First-principles data

3C-Ag (110)/cubic IrP3 (110), lattice match 2
functional: r2SCAN+rVV10 with HSE06 band edges
remark: this method failed a lab check: a barrier's change between two metals on one substrate
electron injection barrier: 1.07 eV
hole injection barrier: -0.372 eV

CaF2-type NiSi2 (111) on top of TiO2 (100) (P4_2/mnm), lattice match 4
functional: r2SCAN+rVV10
remark: this method failed a lab check: work of separation
W_sep: 1.08 J/m²

cubic GaP (100)/pyrochlore La2Sn2O7 (100)
functional: r2SCAN+rVV10 with HSE06 band edges
barrier height for holes going from GaP to La2Sn2O7: 2.82 eV
barrier height for electrons going from La2Sn2O7 to GaP: 0.591 eV

Fm-3m InTe(111) on Pnma GeSe(100)
functional: r2SCAN+rVV10
remark: this method failed a lab check: work of separation
W_sep: 0.462 J/m²

Cmcm InBr(010) on Pm-3m PbTiO3(100)
functional: r2SCAN+rVV10 with HSE06 band edges
barrier height for holes going from InBr to PbTiO3: 1.89 eV
barrier height for electrons going from PbTiO3 to InBr: 0.486 eV

monolayer SnO on Nb2CS2
functional: r2SCAN+rVV10 with HSE06 band edges
remark: this method failed a lab check: a barrier's change between two contacts, against spectra
electron injection barrier: 3.05 eV
hole injection barrier: 0.937 eV

Bi2Te3 on InSe
functional: HSE06 with r2SCAN's spin-orbit shift
computed bandgap of InSe: 2.39 eV

antiferroelectric PbZrO3 (001) on top of cubic GaAs (110)
functional: r2SCAN+rVV10
W_sep: 0.760 J/m²
shortest distance across the interface: 1.95 Å
dipole potential step across the interface: -1.75 eV

cubic Rb2S (110) on top of hexagonal ZnO (11-20), lattice match 2
functional: r2SCAN+rVV10
W_sep: 0.876 J/m²
shortest distance across the interface: 2.26 Å
dipole potential step across the interface: -1.42 eV

Al3Sc (111)/LiYF4 (112) (scheelite structure)
functional: r2SCAN+rVV10 with HSE06 band edges
electron injection barrier: 3.36 eV

rhombohedral KHoS2 (0001) on top of anosovite-type Ta3N5 (001)
functional: r2SCAN+rVV10
W_sep: 0.703 J/m²
shortest distance across the interface: 2.64 Å
dipole potential step across the interface: -2.95 eV

monolayer ZrSe2/ZrTe2
functional: r2SCAN+rVV10
unrelaxed interfacial cleavage energy: 0.247 J/m²
equilibrium interlayer distance d_eq: 3.49 Å
work function Φ of the contact: 5.01 eV
vacuum level change (sheet-covered minus bare surface): 0.213 eV

spinel ZnRh2O4 (100) on top of monoclinic Ga2O3 (100)
functional: r2SCAN+rVV10
W_sep: 1.38 J/m²
shortest distance across the interface: 1.95 Å
dipole potential step across the interface: -0.235 eV

trigonal HfS2 (0001)/hexagonal MoTe2 (0001), lattice match 2
functional: r2SCAN+rVV10 with HSE06 band edges
barrier height for holes going from HfS2 to MoTe2: -1.04 eV
barrier height for electrons going from MoTe2 to HfS2: -0.406 eV

tetragonal CuBSe2 (110)/orthorhombic InS (010)
functional: r2SCAN+rVV10 with HSE06 band edges
barrier height for holes going from CuBSe2 to InS: 0.530 eV
barrier height for electrons going from InS to CuBSe2: 0.987 eV

Immm CsO(013) on P63/mmc MoTe2(0001), fit 2
functional: r2SCAN+rVV10 with HSE06 band edges
barrier height for holes going from CsO to MoTe2: 0.282 eV
barrier height for electrons going from MoTe2 to CsO: 2.30 eV